Calculated properties

At the HSE06 level, AgPtY<sub>2</sub> (Amm2, orthorhombic) shows a lowest optical phonon at the zone centre (negative if imaginary) of 76.34 cm⁻¹.
At the MACE-MPA-0 (machine-learned potential) level, Ni5Pb (R32) shows an energy of formation of 0.18 eV per atom.